DFT results

When monoclinic TlCdFBr2 (P21/m) is calculated with HSE06+BSE, the refractive index at 589 nm including excitonic effects is 2.263.
We ran HSE06+BSE on cubic aluminium nitride (Fm-3m) (at a pressure of 5 GPa) and found that its refractive index at 589 nm including excitonic effects is 2.367. As measured, AlN (wurtzite, P63mc) at ambient pressure has a refractive index of 2.15 (300 K, infrared).
We ran HSE06+BSE on triclinic lithium cadmium borate (P-1) and found that its refractive index at 589 nm including excitonic effects is 1.887.
We ran HSE06+BSE on spinel magnesium gallium oxide and found that its refractive index at 589 nm including excitonic effects is 1.881. In the lab, it shows a refractive index of 2 (spinel, single crystal, at 300 nm, ellipsometry).
When orthorhombic HfSnO4 (Cmmm) (1/1 superlattice) is calculated with HSE06+BSE, the refractive index at 589 nm including excitonic effects is 2.085.
We ran HSE06+BSE on tetragonal ordered Hf0.5Zr0.5O2 (I41/a) and found that its refractive index at 589 nm including excitonic effects is 2.274.
When magnesium monoxide (under +4.5% shear between [001] and [110]) is calculated with HSE06+BSE, the refractive index at 589 nm including excitonic effects is 1.850. In experiments on unstrained MgO (fcc, Fm-3m), the refractive index is 1.736 (at 589 nm).
When trigonal ZrSn2O6 (P-31m) is calculated with HSE06+BSE, the refractive index at 589 nm including excitonic effects is 2.145.
When tetragonal KLaTi2O6 (P4/mmm) is calculated with HSE06+BSE, the refractive index at 589 nm including excitonic effects is 2.519.
When orthorhombic Al2B3N5 (Imm2) ((001) plane strained biaxially by +2%, remaining dimensions unchanged) is calculated with HSE06+BSE, the refractive index at 589 nm including excitonic effects is 2.203.
We ran HSE06+BSE on monoclinic BeMg3SeTeS2 (Cm) and found that its refractive index at 589 nm including excitonic effects is 2.501.
When monoclinic barium indium oxide (C2/m) is calculated with HSE06+BSE, the refractive index at 589 nm including excitonic effects is 2.200.
When zinc-blende beryllium selenide (F-43m) is calculated with HSE06+BSE, the refractive index at 589 nm including excitonic effects is 2.685.
We ran HSE06+BSE on ZnSiN2 (R-3m) (+0.5% uniaxial strain along [11-20]) and found that its refractive index at 589 nm including excitonic effects is 2.527. In experiments on ZnSiN2 (Pna21), the refractive index is 2.18 (film, at 676.4 nm, in the basal plane, TM guided mode, assumed to be n_y).
When cubic AlB3N4 (P-43m) ([110] axis strained uniaxially by -1.5%) is calculated with HSE06+BSE, the refractive index at 589 nm including excitonic effects is 2.194.
We ran HSE06+BSE on monoclinic HfSiGe2O8 (P2/m) and found that its refractive index at 589 nm including excitonic effects is 2.010.
When monoclinic hafnium(IV) oxide (P21/c) is calculated with G0W0+BSE, the refractive index at 589 nm including excitonic effects is 2.172. Experimentally, HfO2 (monoclinic, P21/c) has a refractive index of 1.88 (film, at 630 nm, sputtered 120 min, 410 nm thick, spectrophotometry).
When BaAl2O4 (P6322) (+3% uniaxial strain along [0001]) is calculated with HSE06+BSE, the refractive index at 589 nm including excitonic effects is 1.792. In experiments on unstrained BaAl2O4 (P63), the refractive index is 1.683 (at 589 nm).
We ran HSE06+BSE on tetragonal SrClBr (P4/nmm) and found that its refractive index at 589 nm including excitonic effects is 1.939.
When diamond (carbon) is calculated with HSE06+BSE, the refractive index at 589 nm including excitonic effects is 2.504. Experimentally, it has a refractive index of 2.417 (diamond, white light).
We ran HSE06+BSE on trigonal BaSr2ZnSi2O8 (P-3m1) and found that its refractive index at 589 nm including excitonic effects is 1.907.
When CsK2Br3 (P-3m1) is calculated with HSE06+BSE, the refractive index at 589 nm including excitonic effects is 1.802.
We ran HSE06+BSE on cubic cadmium gallium oxide (Fd-3m) (fixed ZnGa2O4 cell) and found that its refractive index at 589 nm including excitonic effects is 2.006.
We ran HSE06+BSE on cubic ZrO2 (Fm-3m) and found that its refractive index at 589 nm including excitonic effects is 2.437. Experiment gives it a refractive index of 2.16 (cubic, single crystal, at 589 nm, synthetic cubic zirconia gem).